First-principles data

[ωB97M-V//ωB97X-D3(BJ)] YOF⁺ → F⁺ + YO in the gas phase (remark: not checked against measurements): dissociation energy at 0 K = 14.98 eV
[ωB97M-V//ωB97X-D3(BJ)] gas-phase dissociation GeCl(OMe)⁻ → GeCl⁻ + OCH3 (remark: not checked against measurements): dissociation energy at 0 K = 3.41 eV
[ωB97M-V//ωB97X-D3(BJ)] gas-phase reaction SnF2(OH)2⁻ → SnF(OH)2⁻ + F (remark: not checked against measurements): dissociation energy at 0 K = 3.10 eV
[ωB97M-V//ωB97X-D3(BJ)] the gas-phase dissociation HfCl(NH2)2⁺ → HfCl(NH2) + NH2⁺ (remark: not checked against measurements; the spin-orbit correction may lower a closed shell slightly too much): dissociation energy at 0 K = 9.05 eV
[ωB97M-V//ωB97X-D3(BJ)] the gas-phase dissociation CuF(NH2)⁻ → Cu(NH2)⁻ + F (remark: not checked against measurements; the double hybrid and the other functionals disagree): dissociation energy at 0 K = 5.97 eV
[ωB97M-V//ωB97X-D3(BJ)] F⁻ + GeF2(OH) dissociation channel of isolated GeF3(OH)⁻ (remark: not checked against measurements): dissociation energy at 0 K = 3.06 eV
[ωB97M-V//ωB97X-D3(BJ)] dissociation of ZrCl(NH2)2⁺ into ZrCl(NH2)⁺ and NH2 in the gas phase (remark: not checked against measurements): dissociation energy at 0 K = 4.66 eV
[ωB97M-V//ωB97X-D3(BJ)] gas-phase fragmentation [CoS2]⁺ (rearranged structure) → [CoS]⁺ + S (remark: not checked against measurements; a ground state's spin is unsure): dissociation energy at 0 K = 4.05 eV
[ωB97M-V//ωB97X-D3(BJ)] SnBr2I⁺ → Br⁺ + SnBrI in the gas phase (remark: not checked against measurements): dissociation energy at 0 K = 5.12 eV
[ωB97M-V//ωB97X-D3(BJ)] Cl⁻ + NbF dissociation channel of isolated NbFCl⁻ (remark: not checked against measurements; a ground state's spin is unsure): dissociation energy at 0 K = 2.77 eV
[ωB97M-V//ωB97X-D3(BJ)] the gas-phase dissociation La(OMe)3⁻ → La(OMe)2⁻ + OCH3 (remark: not checked against measurements): dissociation energy at 0 K = 4.33 eV
[ωB97M-V//ωB97X-D3(BJ)] gas-phase dissociation ReO3Me⁺ (rearranged) → ReO3 + CH3⁺ (remark: not checked against measurements): dissociation energy at 0 K = 2.96 eV
[ωB97M-V//ωB97X-D3(BJ)] Br⁻ + CFCl dissociation channel of isolated CFClBr⁻ (remark: not checked against measurements): dissociation energy at 0 K = 0.72 eV
[ωB97M-V//ωB97X-D3(BJ)] gas-phase dissociation TiCl3(OCH2CF3)⁺ (rearranged) → TiCl3 + OCH2CF3⁺ (rearranged) (remark: not checked against measurements): dissociation energy at 0 K = 0.88 eV
[ωB97M-V//ωB97X-D3(BJ)] Cl⁻ + Pt(CO)2 dissociation channel of isolated PtCl(CO)2⁻ (remark: not checked against measurements): dissociation energy at 0 K = 1.54 eV
[ωB97M-V//ωB97X-D3(BJ)] AlH2(PH3)⁻(g) → AlH2⁻(g) + PH3(g) (remark: not checked against measurements): dissociation energy at 0 K = 0.28 eV